Calculated properties

InP (F-43m), ordered alloy with B on 1 of 8 In sites, neutral In7BP8 cell of symmetry F-43m, in shear on (111) along [11-2], other stresses relaxed | RPBE | true shear stress at a shear strain of 21% 3.58 GPa | true shear stress at a shear strain of 24.5% 3.81 GPa | true shear stress at a shear strain of 26.2% 3.86 GPa